{"compound": "Al2MgSe4", "space_group": "I-4", "method": "DD-r2SCANH with spin-orbit coupling", "bandgap difference (lowest direct − fundamental, DD-r2SCANH) [eV]": 0.02}
{"compound": "CuF4Sr", "space_group": "I4/mcm", "method": "r2SCAN+U", "formation energy from the elements [eV atom⁻¹]": -3.08}
{"compound": "WRe", "space_group": "P4/nmm", "system": "(211) surface", "method": "DFT-r2SCAN", "surface energy γ [J m-2]": 3.60}
{"compound": "F6HfNa2", "space_group": "P-62m", "method": "DFT-r2SCAN", "total magnetic moment per atom [μ_B/atom]": 0.00}
{"compound": "Ta2NbRh", "space_group": "Fm-3m", "method": "r2SCAN, from the optical spectrum", "free-carrier plasma frequency ωp [eV]": 3.92}
{"compound": "Hf8C3N4", "space_group": "C2/m", "method": "DFT-r2SCAN", "formation energy from the elements [eV atom⁻¹]": -1.50}
{"compound": "B5BeZr3(11-26)", "space_group": "P-6m2", "method": "DFT-r2SCAN", "WF [eV]": 3.76}
{"compound": "FePdPtTiO6", "space_group": "Cccm", "system": "double counting: following, bands: pbesol, kelvin: 600, wavelength: 633", "method": "PBEsol+DMFT at 600 K with no U on the anions", "remark": "as a metal, which may be false", "Eg (paramagnetic, DMFT optics) [eV]": 0.0, "DMFT-calculated reflectivity R at λ = 633 nm [%]": 30, "DMFT absorption coefficient at 633 nm [per μm]": 14.7, "DMFT optical spectral weight below 0.5 eV relative to band theory [%]": 18, "DMFT solar absorptance of a flat metal surface [%]": 71, "visible light transmittance of a 10 nm metal film (DMFT) [%]": 54}